Simulation summary

rev-vdW-DF2 run on atomic H on O-precovered Ru(0001) (7.9 O/nm²), 1.02 nm² cell finished: shortest bond from adsorbate H to surface Ru = 1.89 Å